{"compound": "a (110) superlattice of perovskite SrZrO3 and BaZrO3", "system": "1 and 1 cation planes in turn, stress-free, space group P42/nmc", "method": "r2SCAN+rVV10", "remark": "not checked against measurements", "mean Sr–X distance (X = bonded atom) [Å]": 2.757, "shortest Sr bond length [Å]": 2.590, "ECoN(Sr)": 8.5, "maximum Sr displacement from the ideal position [Å]": 0.00, "mean Ba–X distance (X = bonded atom) [Å]": 2.882, "shortest Ba bond length [Å]": 2.706}